With hybrid DFT (HSE06), we obtain for ErPaMoO6 in P42nm (remark: 4f levels left out) a calculated electronic band gap of 1.80 eV.
With r2SCAN+rVV10, we obtain for C22H16Ag4N14O12 in P-1 a calculated electronic band gap of 2.65 eV.